Computed values

The band of the antisymmetric deformation of CH3 bonded to N (mixed with the umbrella of CH3 bonded to N; 8 modes per cell) at the reacting site after the step O-H* + SiMe2(NMe2)2 → O-SiMe(NMe2)2* + CH4 on α-cristobalite SiO2(101) with 4.9 single silanols per nm² (1.6 nm² cell) was studied in DFT (PBEsol) (remark: not checked against measurements; the product may have lower forms), where its infrared intensity (per cell, field normal to the surface) equals 26 km/mol.
Within DFT (PBEsol), the band of the bend of OH bonded to two Hf (the 2nd highest in wavenumber of 5 such; one mode per cell) at the reacting site after the step O-H* + HfBr4 → O-HfBr3* + HBr on hydroxylated monoclinic HfO2(-111), with 2.3 terminal OH and 2.3 bridging OH per nm² (1.3 nm² cell) (remark: not checked against measurements; the product may have lower forms) is found to have an infrared intensity (per cell, field normal to the surface) of 10 km/mol.
Within r2SCAN+rVV10, the band of the skeletal bend at N bonded to two C and Si (mixed with the motion of the slab's own bonds; skeletal bend at Si bonded to N and three Si; the lower in wavenumber of 2 such; one mode per cell) at the reacting site after the step Hf(NEtMe)4 → Hf(NEtMe)3* + NEtMe* on adsorbate-free Si(100) with tilted dimers in a p(2×2) arrangement (1.2 nm² supercell) (remark: not checked against measurements; this method's intensities are noisy on Si and Ge, and weak ones by twofold or more; the product may have lower forms; less sure, as it couples to atoms that were held) is found to have an infrared intensity (per cell, field normal to the surface) of 0.3 km/mol.
The band of the antisymmetric deformation of CH3 bonded to Si (6 modes per cell) at the reacting site after the step O-H* + SiMe3(NMe2) → O-SiMe3* + HNMe2 on hydroxylated wurtzite ZnO(0001) surface at a bridging OH coverage of 5.6 nm⁻² (1.1 nm² supercell) was studied in rev-vdW-DF2 (remark: not checked against measurements; the slab has an unscreened polarization field; the product may have lower forms), where its infrared intensity (per cell, field normal to the surface) equals 4.6 km/mol.
Within r2SCAN+rVV10, the band of the symmetric N-H stretch of hydrogen-bonded NH2 bonded to Si (one mode per cell) at the reacting site after the step N-H* + MoCl5 → N-MoCl4* + HCl on β-Si3N4(0001) with 6.0 NH2 and 6.0 NH per nm² (1.5 nm² cell) (remark: not checked against measurements; the product may have lower forms) is found to have an infrared intensity (per cell, field normal to the surface) of 10 km/mol.
The band of the O-H stretch of hydrogen-bonded OH bonded to Si (12 modes per cell) on 4H-SiC(0001), with one OH on each top Si atom (1.0 nm² cell) was studied in DFT (PBEsol) (remark: not checked against measurements; an idealized termination; rough, from few k-points), where its infrared intensity (per cell, summed over both in-plane directions) equals 5400 km/mol.
Within rev-vdW-DF2, the band of the O-H stretch of hydrogen-bonded OH bonded to Ge (one mode per cell) at the reacting site after the step O-H* + Hf(NMe2)4 → O-Hf(NMe2)3* + HNMe2 on Ge(100)-2×1 saturated with one OH and one H per dimer (OH groups aligned on one side of the row) (1.3 nm² supercell) (remark: not checked against measurements; the product may have lower forms) is found to have an infrared intensity (per cell, field normal to the surface) of 300 km/mol.
Within DFT (PBEsol), the band of the antisymmetric N-H stretch of weakly hydrogen-bonded NH2 bonded to Al (6 modes per cell) on AlN(0001) surface with 75% of the surface Al sites terminated by NH₂ and 25% by NH₃ (1.0 nm² supercell) (remark: not checked against measurements; the slab has an unscreened polarization field; rough, from few k-points) is found to have an infrared intensity (per cell, summed over both in-plane directions) of 750 km/mol.